[SevenNet-l3i5 (machine-learned potential)] Hf2Ge (space group I4/mcm), (100) surface, 13.1 Å film: surface energy = 2.06 J/m2
[HSE] Co2Ga2Sn (space group P-3m1, trigonal), (0001) facet, 14.6 Å film (remark: doubtful: it includes the strain energy of another functional's geometry): surface energy = 1.63 J/m2
[PET-OMAD-S (machine-learned potential)] PTeY2 (space group R-3m, rhombohedral), (11-20) facet, 6.1 Å film: surface energy = 1.24 J/m2
[SG4] D024 ZrPt3 (space group P63/mmc), (0001) surface, 6.9 Å film (remark: doubtful: it includes the strain energy of another functional's geometry): surface energy = 2.19 J/m2
[r2SCAN+rVV10] NiRuW2 (space group I4/mmm, tetragonal), (100) facet, 5.7 Å film: surface energy = 3.77 J/m2
[SevenNet-l3i5 (machine-learned potential)] Mg2Rh (space group I4/mmm, tetragonal), (110) facet, 4.5 Å film: surface energy = 0.92 J/m2
[SevenNet-l3i5 (machine-learned potential)] CsPb2F5 (space group I4/mmm), (100) surface, 11.8 Å film (remark: doubtful: the cell's symmetry or starting geometry may have kept it from a lower structure): surface energy = 0.22 J/m2
[PET-OMAD-S (machine-learned potential)] Pd4Ti (space group I4/m, tetragonal), (001) facet, 7.7 Å film: surface energy = 1.86 J/m2
[GGA-PBEsol] PtRu (space group P4/nmm, tetragonal), (110) facet, 7.6 Å film: surface energy = 2.89 J/m2
[HSE] LaPd4Sn2 (space group P42/mnm), (001) surface, 10.6 Å film (remark: doubtful: it includes the strain energy of another functional's geometry): surface energy = 1.30 J/m2
[r2SCAN+rVV10] Cu2Hf (space group P6/mmm, hexagonal), (11-20) facet, 8.4 Å film: surface energy = 2.43 J/m2
[GGA-PBEsol] ordered Hf0.5Zr0.5O2 (space group Pc, monoclinic), (010) facet, 10.1 Å film: surface energy = 1.88 J/m2
[N12] MnPd4 (space group I4/m, tetragonal), (110) facet, 4.3 Å film (remark: not the ground state; doubtful: it includes the strain energy of another functional's geometry): surface energy = 1.84 J/m2
[HSE] Ir5Rh4 (space group I4/mmm, tetragonal), (001) facet, 7.6 Å film (remark: doubtful: it includes the strain energy of another functional's geometry): surface energy = 3.22 J/m2
[r²SCAN] Mg2Pb3S3Se2 (space group R3m, rhombohedral), (11-20) facet, 8.1 Å film (remark: doubtful: the cells may differ in a second way, such as a distortion that only some of them made, so their differences needn't come from the stated change): surface energy = 0.33 J/m2
[r²SCAN] Cd4S3Se (space group Pmn21), (010) surface, 14.4 Å film: surface energy = 0.39 J/m2
[PET-MAD-S 1.6 (machine-learned potential)] ScCo6Ge6 (space group P6/mmm), (10-11) surface, 11.3 Å film: surface energy = 1.73 J/m2
[GGA-PBEsol] CoCuRu2 (space group P-6m2, hexagonal), (11-20) facet, 6.5 Å film: surface energy = 2.86 J/m2
[optB88-vdW] PdZn3 (space group I4/mmm), (100) surface, 9.4 Å film (remark: doubtful: it includes the strain energy of another functional's geometry): surface energy = 1.16 J/m2
[r²SCAN] RhSnY2 (space group P21/m, monoclinic), (100) facet, 11.6 Å film: surface energy = 1.08 J/m2
[HSEsol] GeNiTa (space group Pnma, orthorhombic), (001) facet, 3.6 Å film (remark: doubtful: it includes the strain energy of another functional's geometry): surface energy = 2.56 J/m2
[rigid-ion Morse (force field)] ordered Mg0.5Zn0.5SiO3 (space group C2/c, monoclinic), (110) facet, 12.9 Å film: surface energy = 1.24 J/m2
[SevenNet-l3i5 (machine-learned potential)] Ni3Au2CuSn6 (space group P-31m), (10-10) surface, 18.3 Å film: surface energy = 0.75 J/m2
[GGA-PBEsol] CoNb (space group Pnma, orthorhombic), (010) facet, 7.9 Å film: surface energy = 2.77 J/m2